{"compound": "VMo4Ir5", "space_group": "P4/mmm", "system": "(101) surface, 10.8 Å film", "method": "HISS", "calculated bandgap [eV]": 0.0}
{"compound": "BaLa₂Pt", "space_group": "R3̄m", "method": "r2SCAN meta-GGA", "calculated bandgap [eV]": 0.0}
{"compound": "HgZn₂Se₃(010) slab", "space_group": "Cc", "system": "12.3 Å thick film", "method": "HSE03", "calculated bandgap [eV]": 1.8}
{"compound": "BaAuZnGa₂(100) slab", "space_group": "I4̄m2", "system": "9.2 Å thick film", "method": "r2SCAN meta-GGA", "calculated bandgap [eV]": 0.0}
{"compound": "MgLa₂IrO₆(010) slab", "space_group": "P2₁/c", "system": "5.6 Å thick film", "method": "HSE06 hybrid DFT", "calculated bandgap [eV]": 1.6}
{"compound": "Ti₃Rh₂Pd(110) slab", "space_group": "P4/mmm", "system": "8.2 Å thick film", "method": "r2SCAN+rVV10", "calculated bandgap [eV]": 0.0}
{"compound": "Sc₂N(112̄0) slab", "space_group": "R3̄m", "system": "6.4 Å thick film", "method": "HSE06 hybrid DFT", "calculated bandgap [eV]": 0.0}
{"compound": "Ti₃In", "space_group": "Pm3̄m", "method": "r2SCAN meta-GGA", "calculated bandgap [eV]": 0.0}
{"compound": "CrMo₂CN₂(112̄0) slab", "space_group": "P6̄m2", "system": "5.6 Å thick film", "method": "GGA-PBEsol", "calculated bandgap [eV]": 0.0}
{"compound": "VGeSb", "system": "(100)-oriented film, film thickness ~7 Å, plane indexed on the ordered lattice", "method": "HSE06 hybrid DFT", "calculated bandgap [eV]": 0.0}
{"compound": "SrCa₂Au", "space_group": "Pnma", "method": "HSE06 hybrid DFT", "calculated bandgap [eV]": 0.0}
{"compound": "RuRhAl₂", "space_group": "P4/mmm", "method": "SG4", "calculated bandgap [eV]": 0.0}